formula & symmetry & system & method & mean atomic volume [Å³ per atom] \\
\hline
Ag1 Cu2 Sn1 & Fm$\bar{3}$m & +2.25% (001) biaxial strain & DFT-PBEsol & 15.3 \\